Computed values

hydrogen interstitial defect in a-In-Ti-O, In/Ti = 5/1, -1 charge state, OH with O bonded to In×3 (2.19/2.21/2.58 Å), d(H···O) = 1.55 Å to the next O by r²SCAN (remark: a learned potential made the glass; this method's wavenumbers just missed their lab check) => harmonic O-H stretch wavenumber 3142 cm-1, O-H bond length 0.990 Å, Bader charge of H 0.59 e